| Formula | System | Theory | Remark | Result |
|---|---|---|---|---|
| SiO2 (amorphous, 4.1 surface OH per nm²) | surface O atom (bonded to Si, and to Si of the adsorbate; 0.4 Å below the adsorbate-free surface's top heavy atom) beside the adsorbed product of the step O-H* + SiMe3Cl → O-SiMe3* + HCl, 0.69 nm⁻² coverage | r²SCAN ΔSCF on r²SCAN+rVV10 geometries | its lab check passed, but had no case like this; one small patch, and a learned potential made the glass; the surface is metastable, as it has a lower form; the product may have lower forms | oxygen 1s ionisation energy referred to the adsorbate-free surface's vacuum level after calibration against a single measured line 537.59 eV; O 1s relative binding energy (substrate line set to zero) -0.61 eV; O 1s core-level shift excluding final-state screening, relative to the same line of the substrate -0.62 eV; final-state term of ΔEB(O 1s) relative to the substrate peak 0.01 eV |
| hydroxylated (0001) surface of α-Al2O3 with a bridging OH density of 15.3 nm⁻² | surface O atom (bonded to 2 Al, and to Al of the adsorbate; accepting an H bond from O; level with the adsorbate-free surface's top heavy atom) beside the adsorbed product of the step O-AlMe2* + O3 → O-AlMe(OOOMe)* (earlier: AlMe3 monomer binds at O-H and loses Me as CH4), 0.73 nm⁻² coverage | HSE06 ΔSCF on r²SCAN+rVV10 geometries | its lab check passed, but had no case like this; the product may have lower forms | oxygen 1s ionisation energy referred to the adsorbate-free surface's vacuum level after calibration against a single measured line 533.85 eV; O 1s relative binding energy (substrate line set to zero) -0.31 eV |
| hydroxylated monoclinic HfO2(-111), with 2.3 terminal OH and 2.3 bridging OH per nm² | surface O atom (bonded to Hf, and to Mo of the adsorbate; accepting an H bond from O; 0.1 Å above the adsorbate-free surface's top heavy atom) beside the adsorbed product of the step O-H* + MoO2Cl2 → O-MoO2Cl* + HCl, coverage 0.76 per nm² | PBEsol ΔSCF on r²SCAN+rVV10 geometries | its lab check passed, but had no case like this; the product may have lower forms | oxygen 1s ionisation energy referred to the adsorbate-free surface's vacuum level after calibration against a single measured line 536.36 eV; O 1s relative binding energy (substrate line set to zero) 1.01 eV |